First-principles data

We ran r²SCAN on LiNi4Zn8 (111) in I4/mmm (spin-unpolarized) and found that its surface energy is 1.4 J/m².